Simulation summary

formula & case & functional & remark & result \\
\hline
reaction Ir(C2H4)2(acac)* → Ir(C2H4)(acac)* + C2H4* on Ir(111) precovered with 5.6 NH per nm² & 1.61 nm² cell, acac: acetylacetonate & r2SCAN+rVV10//rev-vdW-DF2 & the same calculation in rev-vdW-DF2 missed its lab check on clean surfaces' barriers; the layer has a lower arrangement that the search missed; the layer rearranges into a higher form than its reference, and a lower one may exist; the search may have missed a lower arrangement of the layer & activation barrier from the adsorbed reactant 1.17 eV \\
reaction CH$_{3}$CH$_{2}$OH* → CH$_{3}$CH$_{2}$O* + H* on Rh(111) precovered with 1.3 hfac per nm² & 1.57 nm² cell, hfac: hexafluoroacetylacetonate & optB88-vdW//rev-vdW-DF2 & the same calculation in rev-vdW-DF2 missed its lab check on clean surfaces' barriers & activation barrier from the adsorbed reactant 1.18 eV; reverse activation barrier from the separately adsorbed products 1.12 eV \\
reaction HCOOH* → CHOH* + O* on Ru(0001) precovered with 1.3 hfac per nm² & 1.59 nm² cell, hfac: hexafluoroacetylacetonate & optB88-vdW//rev-vdW-DF2 & the same calculation in rev-vdW-DF2 missed its lab check on clean surfaces' barriers; an adsorbed state may be short-lived & activation barrier from the adsorbed reactant 0.96 eV \\